{"compound": "trigonal LaCoSeO6", "space_group": "P312", "method": "r2SCAN+U", "mean on site force constant (La) [N/m]": 158, "mean on site force constant (Co) [N/m]": 521, "mean on site force constant (Se) [N/m]": 637, "mean on site force constant (O) [N/m]": 249}
{"compound": "Cu6SnWSe8", "space_group": "F-43m", "system": "at 600 K", "method": "r²SCAN", "cubic forces at classical thermal displacements percent of harmonic": 29, "four phonon percent of heat carrying phonons scattering": 22, "tunnelling percent of conductivity": 7}
{"compound": "BaSbSe2F", "space_group": "P-1", "method": "r2SCAN+rVV10", "rms displacement along one axis at 0 K (Ba) [Å]": 0.039, "rms displacement along one axis at 0 K (Sb) [Å]": 0.043, "rms displacement along one axis at 0 K (Se) [Å]": 0.050, "rms displacement along one axis at 0 K (F) [Å]": 0.067}
{"compound": "tetragonal Nb2RuB2", "space_group": "P4/mnc", "method": "r²SCAN", "highest mode slope [cm-1/GPa]": 3.8, "highest mode Gruneisen parameter": 1.73, "least Gruneisen parameter of modes from 50 cm-1": 0.7, "bulk modulus [GPa]": 282}
{"compound": "cubic Sn6SiO8", "space_group": "F-43m", "system": "CB electrons", "method": "r2SCAN+SOC", "Seebeck coefficient at 900 K (doping 1e+18 per cm³) [μV/K]": -660, "Seebeck coefficient at 900 K (doping 1e+19 per cm³) [μV/K]": -462, "Seebeck coefficient at 900 K (doping 1e+20 per cm³) [μV/K]": -267, "Seebeck coefficient at 900 K (doping 1e+21 per cm³) [μV/K]": -91}
{"compound": "y-Y2Si2O7", "system": "CB electrons", "method": "HSE06+SOC", "Seebeck coefficient at 300 K (doping 1e+18 per cm³) [μV/K]": -399, "Seebeck coefficient at 300 K (doping 1e+19 per cm³) [μV/K]": -208, "Seebeck coefficient at 300 K (doping 1e+20 per cm³) [μV/K]": -66}
{"compound": "cubic Be2C", "space_group": "Fm-3m", "method": "r²SCAN", "remark": "without LO-TO splitting", "highest zone-center phonon frequency [cm⁻¹]": 710}
{"compound": "monoclinic LiBH4·H2O", "space_group": "P21/c", "method": "r2SCAN+rVV10", "mean on site force constant (Li) [N/m]": 60, "mean on site force constant (H) [N/m]": 184, "mean on site force constant (B) [N/m]": 507, "mean on site force constant (O) [N/m]": 575}